Within ωB97X-D3(BJ), the gas-phase protolysis Al(CH3)3 + N2H4 → Al(NH2NH)(CH3)2 + CH4 is found to have an entropy of reaction at 298 K and 1 bar of -28.6 J/(mol K) and a ΣZPE(products) − ΣZPE(reactants) of -0.3 kJ mol⁻¹. The O(i) defect in Pt2Al3 in P-3m1 was studied in RPBE (remark: not checked against measurements), where its formation energy relative to the most stable O site in the extreme Pt-rich limit, where a native defect has zero formation energy equals 0.03 eV, its formation energy relative to the most stable O site in the extreme Al-rich limit, where a native defect has zero formation energy equals 2.38 eV and its defect formation energy relative to the lowest-energy O site, with chemical potentials halfway between their extremes equals 1.21 eV.